## MoWS4, neutral tungsten-on-molybdenum antisite defect in a sheet, 36-atom cell
GGA-PBE results
ionization potential: 5.82 eV

## CoNiSi4 (space group P4/mmm), (101) surface, 6.2 Å film
GGA-PBEsol results
surface energy σ: 1.50 J m-2

## RuTiO4 (space group P-421m), neutral titanium vacancy, 24-atom cell, from the pure elements
SevenNet-0 (machine-learned potential) results
formation energy E_f: 8.93 eV

## ScNa3Cl6 (space group P21/c), zirconium substituting for scandium, 1 in 4
GGA-PBE results
total magnetic moment per cell: 1 μ_B
max. atomic spin moment ms: 0.526 μ_B

## AuAgTe (100) (space group Cmcm), 4.4 Å film
GGA-PBEsol results
mean NN distance: 2.620 Å
film thickness (nucleus to nucleus): 3.567 Å
shortest interatomic distance: 2.614 Å

## LiGaCl4 (lithium tetrachlorogallate) (space group C2/m)
HSE06@PBE results
calculated band gap: 4.46 eV

## Ni2GeSi (space group Pmn21), (100) surface, 5.0 Å film
GGA-PBE results
WF: 4.29 eV

## beta-Ag2Te (space group P21/c), (010) surface, 4.4 Å film
GGA-PBEsol results
mean NN distance: 2.708 Å
film thickness (nucleus to nucleus): 3.215 Å
shortest interatomic distance: 2.684 Å

## Te (tellurium) (space group Cmmm), (100) slab, 6.8 Å film
optB88-vdW results
remark: doubtful
WF: 5.08 eV
measured: Te (phase not stated): work function 4.95 eV (listed as electronic, not thermal, work function)

## GaP (gallium monophosphide), (110) slab, 3.9 Å film
GGA-PBE results
EA: 3.70 eV
measured: electron affinity 3.45 eV (single crystal, (110) face, cleaved surface, approximate preliminary value, photoemission)

## SnSi2C3 (space group Imm2), (100) surface, 8.1 Å film
GGA-PBE results
mean NN distance: 1.893 Å
film thickness (nucleus to nucleus): 6.682 Å
shortest interatomic distance: 1.782 Å

## TaLaBa2O6 (space group C2/m)
GGA-PBEsol results
cell parameter a: 10.44 Å
unit-cell parameter b: 6.046 Å
cell length c: 6.132 Å